DFT results

crystal & space group & case & theory & result \\
\hline
SrRhBi₂ & P4/nmm & - & r2SCAN+rVV10 & mean atomic volume 27.6 A^3/atom \\
MgAl₂Se₄ & R-3m & magnesium antisite on the aluminum site (Mg_Al) & the study of a defect in DD-RSH-CAM (with r2SCAN+rVV10's lattice and size correction) & EA − E_VBM of the defect (DD-RSH-CAM) 0.55 eV; DD-RSH-CAM depth of the defect's deepest level from the nearer band edge 0.55 eV \\
Sn₂Te₅ & C2/m & interstitial magnesium (Mgᵢ) & the study of a defect (r2SCAN+rVV10, against HSE06's band edges) & E_f(defect) at EF = (EV + EC)/2 for the most favorable chemical potentials 1.48 eV; formation energy of the interstitial with the Fermi level at midgap, referenced to the pure element -0.66 eV \\
Mg₂HgCdSe₄ & I-42m & (102) slab & r2SCAN+rVV10 & surface energy γ 0.51 J m-2 \\